amorphous SiO2 with 4.1 OH per nm², C atom (in C4H10O2Si; bonded to 2 H, O and C; one of 2 alike) of the adsorbed product of the step O-H* + O-Si(OEt)3* → (O)2Si(OEt)2* + EtOH (earlier: Si(OEt)4 binds at O-H and loses OEt as EtOH), coverage 0.69 per nm²; r2SCAN ΔSCF on r2SCAN+rVV10 geometries (remark: its lab check passed, but had no case like this; one small patch, and a learned potential made the glass; the surface is metastable, as it has a lower form; the product may have lower forms); core-level C 1s binding energy (from the vacuum level of the adsorbate-free surface, calibrated to one measured line): 292.22 eV